With GGA-PBEsol, we obtain for the RhSm2Ca5(151) surface (Cmcm, orthorhombic) a work function of 2.92 eV.

Calculations on InZn2Ti (P4/mmm, tetragonal) with r2SCAN meta-GGA yield a bulk modulus of 104 GPa.

With r2SCAN meta-GGA, we obtain for In2Re7Y3 (R-3m, rhombohedral) a net magnetic moment of 0.00 μB per atom.

Calculations on Al3Ni2Tb (P6/mmm, hexagonal) with r2SCAN meta-GGA yield a density of 6.30 g/cm³, an energy above competing phases of -11 meV/atom and a states at Fermi level of 0.33 per eV per atom.

With r2SCAN meta-GGA, we obtain for Sc2Pt3Si2 (Pbam) a net magnetic moment of 0.00 μB per atom.

With r2SCAN0, we obtain for Re5La3O22 (R-3, rhombohedral) a calculated least direct gap of 3.00 eV, a density of 5.79 g/cm³ and an energy above competing phases of 71 meV/atom.

Calculations on Hf2MgN3 (Cmmm, orthorhombic) with r2SCAN meta-GGA yield a width of the clear window above the lowest plasmon of 0.87 eV, a width of the hyperbolic range of photon energy of 0.24 eV, a chroma C* of 37, a lightness L* of 57, a redness a* of 23 and a yellowness b* of 29.

Calculations on ULi5S5 (C2/m, monoclinic) with r2SCAN, with HSE06's ε∞ yield a highest vibration at Γ, with the longitudinal shift of 457 cm⁻¹ and a static birefringence of 1.41.

With Boltzmann equation in the hybrid HSE06, we obtain for scandium zirconate (P-1, triclinic) a share of the lattice thermal conductivity that is tunnelling between modes at 300 K by the Boltzmann equation in HSE06 of 29.00 %, a ratio of the best direction's lattice thermal conductivity to the worst's at 300 K by the Boltzmann equation in HSE06 of 1.29, a lattice thermal conductivity in its worst direction at 300 K by the Boltzmann equation in HSE06 of 3.09 W/(m K), a mean width of the phonons, as a share of their frequency, in HSE06 at 300 K of 3.5 % and a mean lattice thermal conductivity in HSE06 at 300 K of 3.45 W/(m K).

With r2SCAN meta-GGA, we obtain for Sn7TiMg8N16 (P1, triclinic) a formation energy of -0.59 eV per atom.

With HSEsol, we obtain for ZnCdCu4O8 (I-4, tetragonal) a volume of 9.8 Å³ per atom.

Calculations on PdBa6Te3 (P-3m1, trigonal) with r2SCAN+rVV10 yield a largest atomic moment of 0.08 μB, a magnetisation of 0.00 T, a size of the spin polarisation at Fermi level of 0.00 % and a lead of parallel spins over the best other order of -22 meV per magnetic atom.